| crystal | space group | system | functional | result |
|---|---|---|---|---|
| CoO₄Zn₃ | Pmc2₁ | - | r2SCAN+U | mass per unit volume 5.59 g/cm3; decomposition energy (negative if stable) 2 meV/atom |
| Mn₂Ni₃Si₃ | Cmcm | - | r2SCAN | magnetization M 0.00 μB per atom |
| MnFe2O4 | R-3 | - | r2SCAN+U | noncollinear stabilization energy relative to the most stable collinear configuration 5.1 meV per magnetic atom; noncollinear stabilization energy with the crystal structure held fixed 3.8 meV per magnetic atom; energy gain of noncoplanar order over the lowest coplanar or collinear state 0.0 meV per magnetic atom; stabilization energy of the most stable spin configuration found, collinear or not, relative to the trial's own configuration 5.1 meV per magnetic atom; angle between the nearest non-collinear spins 152 deg; resultant moment per magnetic site with spin orientations relaxed 0.81 μB |
| Cr₃Cs₂H₁₂K | Pmna | - | r2SCAN | mass per unit volume 3.16 g/cm3; decomposition energy (negative if stable) 32 meV/atom; E_coh per atom 2.41 eV atom⁻¹ |
| ErFeZn₂ | R3m | - | r2SCAN | mass per unit volume 8.87 g/cm3; decomposition energy (negative if stable) 97 meV/atom; DOS at EF 0.64 per eV per atom |
| Zr2Ge3 | Imma | - | r2SCAN | atomic volume 18.5 Å3/atom |
| B₄Cr₅ | P-4m2 | - | r2SCAN | E_f -0.33 eV atom⁻¹ |
| S₃Sn | P-3 | - | r2SCAN+rVV10 | E_f -0.36 eV atom⁻¹ |
| In2C | Pma2 | no spin | r2SCAN | mass per unit volume 6.12 g/cm3; E_coh per atom 4.10 eV atom⁻¹; DOS at EF 0.326 per eV per atom |
| LuMn₄Y | I-4m2 | - | PBEsol | modulus of elasticity in shear 48 GPa; elastic modulus 124 GPa |
| MnCoAs | Pnma | - | r2SCAN | −ΔE_rxn for N₂ uptake 1.19 eV per molecule; first-step N₂ uptake by mass 7.4 % |
| Cs15Bi(PO4)4Se4 | P1 | - | HSE06 | computed direct band gap 2.09 eV; computed fundamental gap including spin–orbit effects 2.13 eV |